Simulation summary

HSE06 gives OsO2 (P42/mnm) a computed bandgap of 0.44 eV. r²SCAN+U gives YCrGeO5 (Pbam, #55) a computed bandgap of 3.44 eV. HSE06 gives ZrRuOsSi (P4/nmm, #129) a computed bandgap of 0.82 eV. r²SCAN predicts that CaCoGe (P4/nmm, #129) has a computed bandgap of 0.00 eV. r²SCAN gives SrErNiH5 (P21/m) (remark: 4f levels left out) a computed bandgap of 0.83 eV. HSE06 gives Os2Ir3Ga2Al7 (P-4n2, #118) a computed bandgap of 0.00 eV. HSE06 gives Lu2Y2C3 (I213, #199) a computed bandgap of 1.20 eV. HSE06 gives Cs2WO3(TeO3) (P21/m) a computed bandgap of 3.90 eV. HSE06 predicts that Zn2AlTaN4 (I-4, #82) has a computed bandgap of 3.99 eV. r²SCAN+rVV10 predicts that Mg4HgTe5 (P63mc) has a computed bandgap of 1.17 eV. r²SCAN+rVV10 predicts that AgAuGa2Te4 (I-42m, #121) has a computed bandgap of 0.00 eV. HSE06+D3 gives RhB (F-43m) a computed bandgap of 0.72 eV.